Simulation summary

| Compound | Symmetry | Theory | Remark | Result |
|---|---|---|---|---|
| hexagonal KSnBi | P6$_{3}$mc | r2SCAN+rVV10 | - | density of states effective mass for electrons 0.18 m_e; N$_{C}$ (300 K) 1.9e+18 per cm³; E$_{CB2}$ − E$_{CB1}$ 0.47 eV; hole effective mass m$_{h}$* 0.21 m_e; valence-band density-of-states effective mass 0.69 m_e; effective valence band density of states (300 K) 1.5e+19 per cm³ |
| Sr2PtP2 | C2/m | r2SCAN meta-GGA | metallic, and in good metals electrons carry most of the heat | ratio of bulk to shear moduli (K/G) 1.74; longitudinal sound velocity 4.48 km s⁻¹; S-wave velocity V$_{S}$ 2.56 km s⁻¹; mean sound velocity v$_{m}$ 2.84 km s⁻¹; characteristic Debye temperature Θ 294 K; lower limit of lattice thermal conductivity 0.65 W m-1 K-1 |
| orthorhombic Ti$_{2}$PS$_{10}$ | P2$_{1}$2$_{1}$2 | r2SCAN+rVV10 | - | in-plane electron effective mass 1.2 m_e; density of states effective mass for electrons 2.3 m_e; N$_{C}$ (300 K) 8.5e+19 per cm³; E$_{CB2}$ − E$_{CB1}$ 0.08 eV; hole effective mass m$_{h}$* 5.3 m_e; in-plane hole effective mass 5.7 m_e |
| orthorhombic La$_{2}$MgIr$_{2}$ | Immm | r2SCAN meta-GGA | - | C$_{abs}$/V of a small sphere in water (400–700 nm) 12 μm²/μm³; C$_{abs}$/V of a small sphere in water (700–1350 nm) 6.8 μm²/μm³ |